First-principles data

Within r²SCAN+rVV10, the reaction Si-H + CH3OH → Si-OCH3 + H2 of one molecule with one Si-H bond in hydrogenated amorphous silicon carbide (SiC:H) with 42% H (modelled as Si40C44H60) (at one 1.48 Å bond picked as typical, with the attacked Si bonded to 1 H, 1 C and 2 Si, and the leaving H to 1 Si, with the molecule beside it, before it reacts) (remark: the glass is a bond-switching model) is found to have a Bader effective charge of the Si being attacked of 1.03 e, a Bader charge of the leaving hydrogen of -0.66 e, a Bader charge of the oxygen from the molecule of -1.20 e and a net Bader charge on the transferring H of 0.61 e.
The reaction Si-N + HBr → Si-Br + H-N of one molecule with one Si-N bond in H-containing amorphous SiOCN (11 at.% H, simulated as Si40O40N18C10H14) (at one 1.74 Å bond picked as typical, with the attacked Si bonded to 3 O and 1 N, and the leaving N to 1 H and 2 Si at angles of 107° and 139° to the bond, at the transition state) was studied in r²SCAN+rVV10 (remark: the glass is a bond-switching model; the attacked bond doesn't fully break), where its Bader effective charge of the Si being attacked equals 3.21 e, its Bader charge of the leaving nitrogen equals -1.80 e, its Bader charge of the bromine from the molecule equals -0.45 e and its net Bader charge on the transferring H equals 0.34 e.
The reaction Si-Si + CH3OH → Si-OCH3 + H-Si of one molecule with one Si-Si bond in H12Si108 model of a-Si:H with 10% H (at one 2.38 Å bond picked as typical, with the attacked Si bonded to 4 Si, and the leaving Si to 4 Si at angles of 96°, 110° and 131° to the bond, with the molecule beside it, before it reacts) was studied in r²SCAN+rVV10 (remark: a learned potential made the glass), where its Bader effective charge of the Si being attacked equals 0.03 e, its Bader charge of the leaving silicon equals 0.13 e, its Bader charge of the oxygen from the molecule equals -1.20 e and its net Bader charge on the transferring H equals 0.61 e.
Within r²SCAN+rVV10, the reaction Si-O + HBr → Si-Br + H-O of one molecule with one Si-O bond in amorphous SiO2 with one OH group to six Si (modelled as Si36O75H6) (at one 1.64 Å bond picked for a low transition state, with the attacked Si bonded to 4 O, and the leaving O to 2 Si at an angle of 125° to the bond, at the transition state) (remark: the glass is a bond-switching model; the highest of 2 saddles; a higher saddle may lie on the way) is found to have a Bader effective charge of the Si being attacked of 3.14 e, a Bader charge of the leaving oxygen of -1.50 e, a Bader charge of the bromine from the molecule of -0.68 e and a net Bader charge on the transferring H of 0.68 e.